At the PBEsol ΔSCF on r²SCAN+rVV10 geometries level, an N atom (bonded to H, C and N) of intact adsorbed 1,2,4-triazole on dried a-SiO2 slab with a free OH coverage of 1.4 nm⁻² and strained Si exposed at the surface (at a coverage of 0.69/nm²) (remark: not checked against measurements; one small patch, and a learned potential made the glass; the surface is metastable, as it has a lower form; less sure, as electrons probably drifted into a level that the hole pulls down) shows a core-level N 1s binding-energy shift (relative to N bonded to H, C and N in gaseous triazole) of 1.39 eV.
According to r²SCAN ΔSCF, a complex of an O interstitial defect and antisite Si on the N sublattice (O_i–Si_N) in beta-N4Si3 (charge -3, on the N site with 3 Si at 1.73 to 1.74 Å, atom: N with 3 Si at 1.67 to 1.88 Å, 2.8 Å from the defect) (remark: such values missed their lab check) has a N 1s core-level shift relative to the same site in the perfect crystal of -2.64 eV, a N 1s core-level binding energy shift relative to the average over N sites in the perfect crystal of -2.54 eV, an initial-state component of the nitrogen 1s XPS chemical shift, referenced to the same crystallographic site in the defect-free host of -2.28 eV and a screening contribution to the N 1s binding-energy shift with respect to the corresponding site in the pristine crystal of -0.36 eV.